{"compound": "(110)-oriented Y2AgSe surface", "space_group": "Cmcm", "system": "t_film = 3.9 Å", "method": "HSEsol", "D(E) averaged from about 0.2 eV below to about 0.2 eV above EF [states/eV per atom]": 0.939}
{"compound": "(001)-oriented Sc3SeS2 surface", "space_group": "Immm", "system": "t_film = 22.2 Å", "method": "PBEsol", "D(E) averaged from about 0.2 eV below to about 0.2 eV above EF [states/eV per atom]": 0.605}
{"compound": "Cd3HgZn4S8", "space_group": "Pm", "system": "gold-for-zinc substitution (site 1 of 4), 1 out of 8", "method": "r2SCAN", "energy of substitution [eV]": 2.9}
{"compound": "Hf2Mn3Ge", "space_group": "P63/mmc", "system": "(10-10) surface, 4.3 Å film", "method": "PBEsol+DMFT", "maximum PM-phase persistent d-shell moment [Bohr magnetons]": 3.244, "largest instantaneous d-shell magnetic moment [Bohr magnetons]": 3.441}
{"compound": "TaMoN", "space_group": "P4/nmm", "system": "zirconium-for-molybdenum substitution, 1 out of 8", "method": "r²SCAN+SOC", "energy of substitution [eV]": 0.7}
{"compound": "Hf3Ge2", "space_group": "P4/mbm", "system": "manganese-for-germanium substitution, 1 out of 12", "method": "r2SCAN", "D(E) averaged from about 0.4 eV below to about 0.4 eV above EF [states/eV per atom]": 0.621, "near-EF spin polarization [%]": 6.15, "largest on-site spin moment [Bohr magnetons]": 3.359}
{"compound": "CaMg6VO8", "space_group": "P4/mmm", "system": "neutral oxygen vacancy (next to 1 Ca and 5 Mg), 32-atom host supercell", "method": "HSE06", "calculated ε(lowest unoccupied) − ε(highest occupied) [eV]": 2.550, "M_tot per cell [Bohr magnetons]": 6, "largest on-site spin moment [Bohr magnetons]": 2.397}
{"compound": "YAuSi", "space_group": "Pnma", "method": "SevenNet-0 (machine-learned potential)", "compression modulus [GPa]": 97}
{"compound": "PdCu4Sb", "space_group": "F-43m", "system": "neutral antisite antimony on the copper sublattice, vs. pure elements, 24 atoms/cell", "method": "PBEsol", "defect formation enthalpy ΔHf [eV]": 0.4}
{"compound": "TaSi2", "space_group": "P3112", "system": "tungsten-for-silicon substitution, 1 out of 18", "method": "r2SCAN", "lattice constant a [Å]": 4.778, "c-axis lattice parameter [Å]": 6.652, "doped-site bond distance d_avg, averaged over the 14 nearest neighbours [Å]": 2.855, "relative variation of the volume per atom [%]": 1.416}
{"compound": "(11-20)-oriented AgCu4Al3 surface", "space_group": "P3m1", "system": "t_film = 5.5 Å", "method": "vdW-DF2", "remark": "doubtful: the k-mesh, or the interpolation on it, may be too coarse", "D(E) averaged from about 0.2 eV below to about 0.2 eV above EF [states/eV per atom]": 0.351}
{"compound": "CdZn3S2Te2", "space_group": "Pm", "system": "neutral cadmium self-interstitial, vs. pure elements, 32 atoms/cell", "method": "r2SCAN", "defect formation enthalpy ΔHf [eV]": 2.5}
{"compound": "In2Al2S3Se", "system": "2D sheet", "method": "r2SCAN", "remark": "doubtful", "mh* (harmonic average over directions) [m_e]": 3.340}
{"compound": "Fe11Ge5", "space_group": "Pm-3m", "system": "neutral antisite iron on the germanium sublattice (site 2 of 3), 32-atom host supercell", "method": "r²SCAN+rVV10", "D(E) averaged from about 0.4 eV below to about 0.4 eV above EF [states/eV per atom]": 0.802, "near-EF spin polarization [%]": -52.35, "M_tot per cell [Bohr magnetons]": 55.73, "largest on-site spin moment [Bohr magnetons]": 3.041}
{"compound": "Sc3PtGa2Al3", "space_group": "P-62m", "method": "r²SCAN+D3(BJ)-ATM", "remark": "doubtful: it includes the strain energy of another functional's geometry", "formation energy per atom [eV/atom]": -0.9}
{"compound": "ZrTi4Co", "space_group": "P4/mmm", "method": "EAM (force field)", "remark": "doubtful: it relaxed to a cell whose proportions differ from the given one's by over 8%", "mean atomic volume [Å^3/atom]": 17}